{"formula": "a-InGaZnO4 obtained at a quenching rate of 3 K ps⁻¹", "case": "H atom (neighbours Zn at 1.72 Å (which has 4 O), In at 1.96 Å (5 O); nearest O at 2.58 and 2.58 Å) at an O vacancy with one H 4.4 Å away (charge +1; as H on metal; the missing O was bonded to 2 Ga and 1 Zn; the metals nearest to the vacant site are Ga at 1.8 Å, Ga at 2.0 Å, Zn at 2.7 Å, Zn at 2.9 Å and Zn at 3.2 Å)", "xc": "HSE06 on r2SCAN geometries", "remark": "such values missed their lab check, which had only other elements; a learned potential made the glass", "²H quadrupole coupling C_Q (eQV_zz/h) [MHz]": 0.037, "quadrupolar asymmetry": 0.62}